According to r2SCAN + SOC, p-type conduction in monoclinic Li$_{3}$SbO$_{4}$ (#13) has a Seebeck coefficient at 900 K (doping 1e+18 per cm³) of 876 μV/K, a Seebeck coefficient at 900 K (doping 1e+19 per cm³) of 678 μV/K, a Seebeck coefficient at 900 K (doping 1e+20 per cm³) of 480 μV/K and a Seebeck coefficient at 900 K (doping 1e+21 per cm³) of 283 μV/K.
At the r2SCAN + SOC level, p-type conduction in tetragonal SrBaO$_{2}$ (#123) shows a Seebeck coefficient at 900 K (doping 1e+18 per cm³) of 768 μV/K, a Seebeck coefficient at 900 K (doping 1e+19 per cm³) of 570 μV/K, a Seebeck coefficient at 900 K (doping 1e+20 per cm³) of 375 μV/K and a Seebeck coefficient at 900 K (doping 1e+21 per cm³) of 200 μV/K.